Simulation summary

| compound | symmetry | method | result |
|---|---|---|---|
| AlGeMn6 | P4/mmm | r2SCAN+DMFT at 600 K with a fixed double counting | magnetic ions' share of the states at the poorer edge of the gap by DMFT, taken as 0 if there is no gap or a wide band sets it 0.00 %; mean lasting moment of the Mn atoms by DMFT 2.61 μB |
| FeNi5 | C2/m | PBEsol+DMFT at 600 K with a fixed double counting | magnetic ions' share of the states at the poorer edge of the gap by DMFT, taken as 0 if there is no gap or a wide band sets it 0.00 %; mean lasting moment of the Fe atoms by DMFT 2.47 μB |